DFT results

formula, space group, theory, result
HfZrSeS5, Pm, r2SCAN+rVV10, average electron effective mass 0.27 mₑ
BiPdI, P213, DFT-r2SCAN, crystallographic density D_x 8.89 g/cm3; energy relative to the most stable decomposition products 247 meV/atom; cohesive energy (E_coh) 2.69 eV atom⁻¹; DOS at E_F 0.59 per eV per atom
Na₃Sm₂(BO₃)₃, "Ama2, #40", "r2SCAN, for one domain at 0 K", abs(d_33) 4.4 pC/N
half-Heusler LiZnSb, -, DFT-r2SCAN, calculated direct gap E_g^dir 1.23 eV